First-principles data

1. ZrSnS3Se [P3m1], neutral S-on-Se antisite, 24-atom cell, from the pure elements: PBE+D3(BJ) ΔEf -0.47 eV